Computed values

Al at the In position paired with Ga at the In position in bixbyite diindium trioxide (charge +1, spin 1/2, on the In site with 6 O at a mean 2.18 Å and the In site with 6 O at a mean 2.19 Å, about C1 symmetry, nucleus: In with 6 O at 2.12 to 2.35 Å, 2.35 Å from the atom with the most spin) was studied in HSE (remark: the isotropic part lacks core polarization), where its ¹¹⁵In HFC tensor principal value closest to zero equals -33.5 MHz, its principal ¹¹⁵In hyperfine coupling constant of intermediate magnitude equals -35.0 MHz and its principal ¹¹⁵In hyperfine coupling constant of largest magnitude equals -40.5 MHz.
In on Ge's site next to S on Ge's site in diamond-cubic Ge [Fd-3m] (at the measured lattice, charge 0, spin 1/2, about C3v symmetry, nucleus: In with 3 Ge at 2.56 Å and 1 S at 2.65 Å, part of the defect, 4.03 Å from the atom with the most spin) was studied in HSE (remark: the cell is far too small for this state; sensitive to the k-mesh; rough, as it's sensitive to the k-mesh; the isotropic part lacks core polarization), where its ¹¹⁵In HFC tensor principal value closest to zero equals 22.0 MHz, its principal ¹¹⁵In hyperfine coupling constant of intermediate magnitude equals 22.0 MHz and its principal ¹¹⁵In hyperfine coupling constant of largest magnitude equals 27.6 MHz.
Cd on In's site next to Cd on In's site in zinc-blende InP [F-43m] (charge -1, spin 1/2, about C2v symmetry, nucleus: In with 4 P at 2.55 to 2.56 Å, 10.54 Å from the atom with the most spin, mean of 2 alike) was studied in HSE (remark: probably depends on the cell's size; rough, as it's sensitive to the k-mesh; the isotropic part lacks core polarization), where its ¹¹⁵In HFC tensor principal value closest to zero equals -16.3 MHz, its principal ¹¹⁵In hyperfine coupling constant of intermediate magnitude equals -22.3 MHz and its principal ¹¹⁵In hyperfine coupling constant of largest magnitude equals -22.5 MHz.